We ran RPBE on a single Bi adatom at an A step (with a square microfacet) of Ag(111) (remark: the same calculation in r2SCAN+rVV10 missed its lab check on metal adatoms) and found that its adsorption energy at the step foot, relative to the free atom (negative = bound) is -2.558 eV.
When vacancy-assisted niobium migration in AlSc [Pm-3m] (on Sc's site, paired with a vacancy of Sc) is calculated with r²SCAN, the Bader charge on Nb at the saddle point is -0.52 e, the local magnetic moment on Nb in the transition state is 0.41 μ_B, the saddle-point relaxation volume is -6.7 Å3 and the nearest niobium-aluminum distance at the transition state is 2.63 Å.
We ran HISS on a nitrogen-for-oxygen substitution in HfO2 [Pca21] (on the O site with 3 Hf neighbours at a mean 2.10 Å, net spin 1 μB at charge +4 and 0 μB at charge +3) (remark: it has rearranged away from the named sites; one charge is never the lowest (negative U); such values missed their lab check) and found that its emission FWHM at 0 K for electron capture in charge state +4 is 0.61 eV.
We ran r2SCAN on HSE06 geometries on an yttrium-for-germanium substitution in argutite (GeO2) (charge +1, spin 1, about C2v symmetry, nucleus: Ge with 6 O at 1.83 to 1.98 Å, 1.98 Å from the atom with the most spin, mean of 2 alike) (remark: the isotropic part lacks core polarization) and found that its a_iso(⁷³Ge) is 3.75 MHz and its b(⁷³Ge) (hyperfine tensor with A∥ = a + 2b) is 0.10 MHz.
We ran r2SCAN+rVV10 on o-HfO2 (Pca2₁, polar) with 3.12% of O sites vacant and uncompensated ((001) film at -2% biaxial strain, Hf32O62 cell, lowest unconstrained path found for polarization reversal in 32 formula units) and found that its V/N_cation at the transition state is 32.10 Å3 and its calculated VBM–CBM gap (at the transition state) is 1.71 eV.
We ran transition-state theory on rev-vdW-DF2//r2SCAN+rVV10 on the reaction SiF4(g) → SiF3* + F* (dissociative adsorption; SiF3 goes to the Ge rest atom and F to the Ge adatom) at an adatom and the nearest rest atom (bare Ge and bare Ge) on clean (111) surface of germanium in its 2×2 adatom reconstruction (1.66 nm² cell) (remark: r2SCAN+rVV10 missed its lab check on barriers; a higher saddle may lie on the way) and found that its log₁₀ of the rate of crossing the barrier from the gas, per free site, in s⁻¹, at p = 1 Torr and T = 300 °C is -2.9, its log₁₀ of the rate of crossing the barrier from the gas, per free site, in s⁻¹, at p = 1 Torr and T = 400 °C is -2.1, its log₁₀ of the rate of crossing the barrier from the gas, per free site, in s⁻¹, at p = 1 Torr and T = 500 °C is -1.5, its log10 of the rate coefficient in s⁻¹ for crossing the barrier out of the adsorbed state at 300 °C is 5.5 and its log10 of the rate coefficient in s⁻¹ for crossing the barrier out of the adsorbed state at 400 °C is 6.4.
We ran r²SCAN on interstitial carbon near the 4H-SiC(1-100)/SiO2 interface (2.4 Å into the 4H-SiC from interface 1, bonded to 1 C + 2 Si at charge +2, bonded to 1 C + 3 Si at charge -2) (remark: one site in one model; the defect moves or rebonds away from this site; its depth differs with its charge; the same calculation in HSE06 missed its lab check) and found that its effective correlation energy U_eff at charge state +1 is 0.68 eV, its effective correlation energy U_eff at charge state 0 is 0.85 eV and its effective correlation energy U_eff at charge state -1 is 0.48 eV.
We ran r2SCAN+rVV10 on one Bi atom on free-standing monolayer 1H-MoSe2 with O in place of one Se of the upper face (at the transition state for passing through) and found that its r_min(Bi–Mo) is 2.68 Å and its E_def(sheet) is 6.64 eV.
When Pt on Ga's site in GaAlSb2 [P-4m2] (an ordered alloy) is calculated with r2SCAN+rVV10 with HSE06 band edges (remark: a lower state may be missing), the zero-phonon transition energy for hole capture by the q = -1 defect is 0.58 eV, the reorganization energy for hole capture by the q = -1 defect is 0.09 eV, the average vibrational quantum for hole capture by a center of charge -1 is 20 meV, the lower bound on the Huang–Rhys factor S for hole capture in charge state -1 is 4.7, the classical barrier ΔEb for non-radiative hole capture in the -1 charge state is 0.63 eV and the FWHM at room temperature of the luminescence from hole capture by a centre of charge -1 is 0.17 eV.
We ran ωB97M-V/SMD//B3LYP-D4 on the Ga-As bond-breaking step in wet etching of GaAs (modeled by the GaCl2(H2O)-AsH2 cluster) by liquid water (3 further explicit waters, in pure water, hydrolysis) (remark: this method missed its lab check; includes the metal's uptake of water; the metal may hold too few waters) and found that its relative electronic energy of TS2 (Ga-As scission, separated reactants as zero) is -14.2 kJ mol⁻¹.
When a Ga atom (bonded to 4 O; 3.14 Å from the defect) at interstitial H (charge -1; as a hydroxyl; nearest metals Zn at 2.3 Å, Ga at 2.5 Å, Ga at 3.1 Å, Zn at 3.4 Å and Ga at 3.4 Å) in amorphous oxide of Ga and Zn in the atomic ratio 2:1 is calculated with r²SCAN (remark: such values missed their lab check; a learned potential made the glass; metals trap two of the electrons), the C_Q (e²qQ/h) of ⁷¹Ga is -18.7 MHz and the quadrupolar asymmetry parameter ηQ is 0.03.
We ran r2SCAN+rVV10//rev-vdW-DF2 on HCHO adsorbate on Ir(111) predosed with 1.9 hfac per square nanometre (1.61 nm² cell, hfac: hexafluoroacetylacetonate) (remark: the same calculation in rev-vdW-DF2 missed its lab check on clean surfaces; an adsorbed state may be short-lived; the clean surface's cell may differ in width) and found that its shift in adsorption energy vs. the clean surface (positive if weaker) is 0.02 eV.
When interstitial Al in alpha-Al2O3 [R-3c] (net spin 1 μB at charge +2 and 0 μB at charge +1) is calculated with HISS (remark: one charge is never the lowest (negative U); such values missed their lab check), the relaxation energy in charge state +2, from the equilibrium geometry of charge state +1 is 2.04 eV, the electron–phonon coupling strength (Huang–Rhys factor) in charge state +2, from the geometry of charge state +1 is 29, the effective vibrational quantum ħΩ at charge +2 along the generalized coordinate Q between charge states +2 and +1 is 64 meV, the relaxation energy in charge state +1, from the equilibrium geometry of charge state +2 is 2.06 eV, the electron–phonon coupling strength (Huang–Rhys factor) in charge state +1, from the geometry of charge state +2 is 30 and the effective vibrational quantum ħΩ at charge +1 along the generalized coordinate Q between charge states +2 and +1 is 64 meV.
When the product complex of the gas-phase abstraction Al(N(CH3)2)3 + NH2 → Al(CH3NCH2)(N(CH3)2)2 + NH3 (doublet) is calculated with r2SCAN-D4//ωB97X-D3(BJ) (remark: not checked against measurements), the enthalpy relative to the separated reactants at 298 K is -172.0 kJ mol⁻¹.
When an O atom (bonded to 2 In and 2 Zn; 2.58 Å from the defect) at an O vacancy with one H 2.3 Å away (charge -1; as H on metal; the missing O was bonded to 1 Ga and 3 Zn; the metals nearest to the vacant site are Ga at 1.5 Å, Zn at 1.7 Å, Zn at 1.7 Å, Zn at 2.6 Å and In at 3.4 Å) in a-InGaZnO (In:Ga:Zn = 1:3:6) is calculated with HSE06 on r2SCAN geometries (remark: such values missed their lab check; a learned potential made the glass; metals trap two of the electrons, and in HSE06 such forms are almost never as stable as charge +1), the electric quadrupole coupling constant C_Q of the O-17 nucleus is -1.65 MHz.
When monoclinic (P21/c) ZrO2 with Mg on 3.12% of the cation sites, compensating vacancies on 1.56% of the O sites and uncompensated vacancies on 3.12% of the O sites (stress-free, one quasi-random Zr31MgO61 cell) is calculated with r2SCAN+rVV10, the lattice angle β is 99.2 ° and the cell volume normalized per cation site is 34.98 Å3.
We ran HSE on a rhenium-for-gallium substitution in α-GaN (charge +2, spin 1, about C3v symmetry, nucleus: N with 1 Re at 1.92 Å and 3 Ga at 2.02 to 2.04 Å, 1.92 Å from the atom with the most spin, mean of 3 alike) and found that its p-orbital spin population in the atom's PAW sphere is 0.029 electrons.
When a surface Ti atom (bonded to 5 O, and to N of the adsorbate; 1.0 Å below the adsorbate-free surface's top heavy atom) beside the adsorbed product of the step NH3 → NH2* + H* (NH3 dissociates at a bond to H) on bare (110) surface of rutile TiO2 (coverage 0.87 per nm²) is calculated with r2SCAN on r2SCAN+rVV10 geometries (remark: the product may have lower forms; less sure, as electrons probably drifted into a level that the hole pulls down), the Bader atomic charge q(Ti) in the core-hole final state, hole charge counted is 2.07 e.
When the dissociation of Mo(NH3)(CO)4* into Mo(CO)4* and NH3* on Mo/N-terminated β-Mo2N(001) is calculated with RPBE//rev-vdW-DF2 (remark: only an estimate, as no saddle converged), the Ea from the adsorbed reactant is 0.47 eV.
We ran r2SCAN with semicore states on an In atom (bonded to 6 O at 2.11 to 2.25 Å) in amorphous oxide of In and Zn in the atomic ratio 2:1 (defect-free, quenched sample 7) (remark: such values missed their lab check, which had only other elements; a learned potential made the glass) and found that its ¹¹⁵In NQCC (C_Q) is 124 MHz.
When Ca on Y's site next to Zr on Y's site in cubic Y2O3 [Ia-3] (charge -1, spin 1/2, on the Y site with 6 O at a mean 2.28 Å and the Y site with 6 O at a mean 2.28 Å, about C1 symmetry, nucleus: O with 1 Zr at 2.15 Å and 3 Y at 2.25 to 2.32 Å, 2.15 Å from the atom with the most spin) is calculated with r2SCAN on HSE06 geometries, the electric quadrupole interaction constant eQV_zz/h of O-17 is -1.37 MHz and the spin density integrated over the atom's Voronoi cell is 0.076 electrons.
We ran r²SCAN on an O atom (bonded to 1 In and 2 Ga; 1.66 Å from the defect) at an O vacancy with one H 5.5 Å away (charge +1; as H on metal; the missing O was bonded to 1 In and 2 Ga; the metals nearest to the vacant site are Ga at 1.8 Å, Ga at 2.1 Å, In at 2.3 Å, Ga at 2.8 Å and Ga at 3.3 Å) in amorphous In-Ga-Zn oxide (In:Ga:Zn = 2:3:1) (remark: not checked against measurements; a learned potential made the glass; without the cell's charged background, about 0.2 eV higher per unit of positive charge; with the core hole its sign may differ) and found that its O 1s binding energy shift in the initial-state approximation, relative to the O mean in the pristine film is 0.00 eV and its O 1s binding energy shift in the initial-state approximation, relative to the same atom without the defect is 0.49 eV.
We ran B3LYP-D4/C-PCM on the fourth transition state for breaking the Si-O bond of SiF3-OSiH3 by HF in water, with SiF3-OSiH3 as a cluster model of SiO2 (4 further explicit waters, etchant at 1 mol/L, associative path; at this point: Si-O breaks) and found that its Si(central)–O(leaving) bond length is 3.201 Å and its imaginary frequency magnitude is 62 cm^-1.
We ran HISS on interstitial Ga near the interface of amorphous Al2O3 on amorphous InGa3Zn2O8 (1.8 Å into the amorphous InGa3Zn2O8 from interface 1, bonded to 4 O at charge +3, bonded to 3 O + 1 Zn at charge +1) (remark: one site in one model; a metastable level in HSE06; includes a wider rearrangement of the stack; not converged with the cell's size; the same calculation in HSE06 missed its lab check) and found that its (+2/+1) charge transition level above the a-InGa3Zn2O8 VBM is 2.80 eV.